DFT results

At the DFT (r2SCAN) level, Al2Ga2BP5 (R3m) shows a mean atomic volume of 18.7 Å³/atom.
According to mTASK, AlB2P3 (P3m1) (at 2.5 GPa) has a computed electronic band gap of 0.26 eV.
At the DFT (r2SCAN) level, MgCa2N2 (C2/m) (on the lattice of Ca2MnN2) shows an avg. NN distance rNN of 2.103 Å and an average of the 3 shortest interatomic distances from the Mg site of 2.008 Å.
At the MACE-MPA-0 (machine-learned potential) level, In2CuAgS2Te2 (C2) shows a G_Hill of 14.89 GPa, a modulus of elasticity (Hill average) of 40.25 GPa, a highest phonon frequency at q = 0 for the cell used in the calculation of 260.8 cm⁻¹, a ν_VRH of 0.352, a polycrystalline P-wave velocity of 3.495 km s⁻¹ and a transverse acoustic velocity vT in polycrystalline form of 1.672 km s⁻¹.
According to PET-OMAD-S+D3(BJ) (machine-learned potential), W4S3Se5 (P3m1) (remark: without LO-TO splitting) has a maximum zone-center phonon frequency (no LO-TO splitting) of 420 cm⁻¹.
At the DFT (r2SCAN) level, MoTiGe4 (C2/m) shows a mean atomic volume of 15.5 Å³/atom.
According to DFT (LDA), AlIn4AsP4 (R3m) (remark: doubtful: it includes the strain energy of another functional's geometry) has a formation enthalpy of -0.27 eV per atom.
At the hybrid DFT (HSE06) level, CdZn2MgCa (I-4m2) shows a lowest zone-center optical phonon frequency (negative if imaginary) of 91.51 cm⁻¹.